Calculated properties

Within PBEsol, Mn4 Ti1 Zr1 (space group F-43m, cubic) is found to have an incompressibility of 211 GPa.

Within HSE06, Au3 Na1 Se4 Zr1 (space group P-43m, cubic) is found to have a calculated minimum vertical band gap of 1.206 eV.

sodium fluoride (space group I4/mmm, tetragonal) was studied in r2SCAN+rVV10 (remark: doubtful: two programs disagree under rVV10), where its mean nearest-neighbour distance equals 2.236 angstrom, its lattice parameter c equals 12.66 angstrom and its Na-site bond distance averaged over the first neighbor shell equals 2.236 angstrom.

K2 Li2 Se1 Te1 (space group P4mm, tetragonal) (under uniaxial strain of +2.4% in the [110] direction) was studied in r2SCAN+D3(BJ), where its total (electronic + ionic) dielectric constant equals 8.0.

Within PBEsol, La1 Ru1 (space group P6₃/mmc, hexagonal) is found to have a softest optical mode frequency at q = 0 (negative if unstable) of 50.78 cm^-1, a ρ_ph(300 K) in the ab plane of 58.17 μΩ-cm, a c-axis resistivity due to electron-phonon scattering at 300 K of 6.484 μΩ-cm, a total EPC strength λ of 0.548 and a mean free path of electrons at 300 K of 7.927 nm.

AlB2P2Sb (space group P3m1) was studied in r2SCAN, where its enthalpy of formation equals -0.07 eV per atom.

Within r2SCAN, Cs2 F5 Sb1 (space group Cmcm, orthorhombic) is found to have a cell volume per atom of 21.3 Å³/atom.

S3 Se2 Te1 Zn6 (space group P3m1, trigonal) was studied in r2SCAN, where its enthalpy of formation equals -0.83 eV per atom.

Ga2BP3 (space group Imm2) was studied in HSE06, where its CBM effective mass equals 0.33 m0.

Within HSE06, Al5 Cu1 Mo2 (space group P4/mmm, tetragonal) is found to have a calculated band gap of 0.00 eV.

Within TM, Co1 F6 Lu1 (space group R-3, rhombohedral) is found to have a net magnetization of 0.50 μB per atom.

Within SOGGA, Br1 Cl1 O2 Sc2 (space group P4mm, tetragonal) is found to have a Hill shear modulus of 22.35 GPa, an E_VRH of 54.62 GPa, a second-order elastic constant C11 of 171.1 GPa, a second-order elastic constant C12 of 44.32 GPa and a second-order elastic constant C13 of 7.69 GPa.

Within r2SCAN+D4, Br3F (space group Cmc21) (at 6 GPa) is found to have a calculated minimum vertical band gap of 1.698 eV.

vanadium monosulfide (space group Pnma, orthorhombic) (under +1.5% shear between [001] and [100]) was studied in PET-OMAD-S (machine-learned potential), where its strain energy E_s equals 1.390 meV per atom and its shear stress τ equals 2.290 GPa.

Cd4 Mg1 Te5 (space group I-4m2, tetragonal) was studied in r2SCAN, where its CBM effective mass equals 0.12 m0.

cubic spinel cadmium indate was studied in r2SCAN, where its average lattice thermal conductivity at 300 K equals 16.52 W m⁻¹ K⁻¹ and its Tr(κ_L)/3 at 300 K with zero isotopic mass variance equals 16.65 W m⁻¹ K⁻¹.

Au1 Cu1 Ge2 La2 (space group P3m1, trigonal) was studied in r2SCAN, where its DOS within ~0.2 eV of E_F equals 0.355 states/eV per atom, its polarization-averaged intraband plasma energy equals 1.522 eV, its basal-plane Drude plasma energy ħω_p equals 1.786 eV, its ρ_0λ averaged over transport directions equals 78.91 10⁻¹⁶ Ω m² and its resistivity–mean free path product in the basal plane equals 59.19 10⁻¹⁶ Ω m².

Ir4PdAuZn6 (space group I4/mmm) was studied in r2SCAN, where its volumetric mass density equals 14.60 g/cm³, its mean nearest-neighbour distance equals 2.599 angstrom, its length of lattice vector a equals 4.309 angstrom, its lattice parameter c equals 17.95 angstrom, its average distance between Au and its 14 nearest neighbours equals 2.829 angstrom and its average distance between Pd and its 14 nearest neighbours equals 2.830 angstrom.

Ga1 Hf3 Ru2 (space group P4/mmm, tetragonal) was studied in HSE06, where its calculated band gap equals 0.00 eV.

Within mBEEF, Pb3SnTi2O9 (space group P4mm) is found to have a directional harmonic mean hole mass ⟨1/m_h*⟩⁻¹ of 0.750 m0.

Within AM05, Ta3 W1 (space group Immm, orthorhombic) is found to have a DOS within ~0.4 eV of E_F of 1.074 states/eV per atom.

Within HSE06, Al1 N2 Sc1 (space group P4/nmm, tetragonal) is found to have a calculated band gap of 1.29 eV.

V4Rh4Zn3In (space group I4mm) was studied in PET-MAD-S 1.6 (machine-learned potential) (remark: doubtful: the cell is unstable against strain in DFT), where its incompressibility equals 127 GPa.

antifluorite lithia was studied in HSE06+BSE, where its ground-state direct-exciton binding energy equals 0.968 eV, its lowest bright exciton energy equals 6.145 eV and its real part of the complex refractive index at 589 nm with excitonic effects equals 1.825. When it is measured, the refractive index is 1.644 (cubic, at 589 nm, 298 K).